crystal; case; method; remark; core-level Pd 3d5/2 binding energy (from the Fermi level, calibrated to one measured line) [eV]; core-level Pd 3d5/2 binding-energy shift (relative to the substrate's own line) [eV]
adsorbate-free Pd(111); "surface Pd atom (bonded to 9 Pd, and to S of the adsorbate; 0.1 Å above the adsorbate-free surface's top heavy atom; one of 2 alike) beside intact adsorbed EtSH, 0.95 nm⁻² coverage"; RPBE ΔSCF on r²SCAN+rVV10 geometries; its lab check passed, but had no case like this; 335.33; 0.24